## SiH3 on clean RuAl(110), associative (non-dissociative) adsorption at 1.00 nm⁻²
RPBE results
remark: the same calculation in r2SCAN+rVV10 missed its lab check; partly dissociated, with a bond stretched by over 18%; at best metastable, as a reacted form is lower in r2SCAN+rVV10
adsorption energy (negative if bound): -2.36 eV